Computed values

With DD-RSH-CAM, we obtain for Li in an interstitial position in wurtzite CdS (No. 186) a nearest-neighbour Li–S distance, charge state +1 of 2.45 Å.